amorphous Ta$_2$O$_5$ surface bearing 4.7 OH groups per nm², reaction [C6H6N]* + Ru(tmm)(CO)3 → [C6H6N]Ru(tmm)(CO)2* + CO (Ru(tmm)(CO)3 = tricarbonyl(trimethylenemethane)ruthenium) at a full inhibitor layer of aniline (bound by aniline + OH* → C6H6N* + H2O; 3.9 per nm²), less one molecule per cell,, 1.27 nm² of surface per supercell; ωB97M-V//r²SCAN+rVV10 (remark: not checked against measurements; one patch of a glass that a learned potential made; the slab has a lower form); E(adsorbed products) − E(separated reactants): 1.02 eV; reaction energy including product desorption, relative to the separated reactants: 1.16 eV
the reaction SiF3CH3* → CH3* + SiF3* on Ru(0001); optB88-vdW//rev-vdW-DF2 (remark: not checked against measurements); energy of reaction with all species adsorbed separately: -0.61 eV